Simulation summary

When the reaction BCl3 → BCl2* + Cl* (opening one of the surface's Si-O bonds) on amorphous SiO2 after drying, with exposed, strained Si and a free OH coverage of 1.4 per nm² (1.45 nm² of surface per supercell) is calculated with r2SCAN+rVV10 (remark: one patch of a glass that a learned potential made; the slab has a lower form), the d(B–O) of the new bond in the product is 1.35 Å and the d(Cl–Si) of the new bond in the product is 2.05 Å.